Simulation summary

| Formula | Symmetry | Functional | Bulk modulus [GPa] |
|---|---|---|---|
| HfO3H2 | P21/c, monoclinic | r²SCAN | 90 |